Calculated properties

At the HSE06 level, CrZrN2 in C2/m, no. 12 (spins 120° spiral) shows a magnetization M of 0.00 μ_B/atom.
At the r²SCAN level, KRhF6 in R-3, no. 148 (+2% biaxial strain in the (10-10) plane) shows a magnetization M of 0.25 μ_B/atom.
According to LDA, Ba4TiRuO8 in Cmmm, no. 65 (-0.5% uniaxial strain along [010]) has a magnetization M of 0.14 μ_B/atom.
According to r²SCAN, MnReIr8 in P4/m, no. 83 (spins parallel) has a magnetization M of 0.34 μ_B/atom.
According to r²SCAN, Fe3Al2Ga in P-3m1, no. 164 has a magnetization M of 1.00 μ_B/atom.
At the WC level, MnAs2O6 in P-31m (spins 120° spiral) shows a magnetization M of 0.00 μ_B/atom.
At the r²SCAN level, PtCo2Pd in P3m1, no. 156 shows a magnetization M of 1.12 μ_B/atom.
According to r²SCAN, Mn3B4 in Immm, no. 71 (+2% biaxial strain in the (010) plane) has a magnetization M of 0.98 μ_B/atom.
At the PBEsol level, SrFe7O12 in Im-3, no. 204 shows a magnetization M of 0.70 μ_B/atom.
According to rev-vdW-DF2, MnPdSeS3 in Cm, no. 8 has a magnetization M of 0.43 μ_B/atom.
According to r²SCAN, Mn2Co4AlGe in P4/mmm, no. 123 has a magnetization M of 1.14 μ_B/atom.
According to HSE06, Pu2Rh2In in P4/mbm, no. 127 (+1.5% shear strain between [110] and [001]) has a magnetization M of 2.01 μ_B/atom.